Computed values

crystal & system & theory & remark & Fermi level above the 4H-SiC VBM at which charge states +1 and 0 have equal formation energy [eV] & (+1/0) level below E$_{C}$ of 4H-SiC [eV] & +1/0 CTL referenced to the VBM of amorphous SiO$_{2}$ [eV] & (+1/0) charge transition level below the CBM of amorphous SiO$_{2}$ [eV] \\
\hline
C on Si's site near the interface of nitrided SiO2 on 4H-SiC(11-20) & 0.9 Å into the 4H-SiC from interface 2, at a site bonded to 1 C + 2 N + 1 O & DFT-HSE06 & one site in one model; this method missed its lab check & 0.00 & 3.14 & 2.60 & 4.88 \\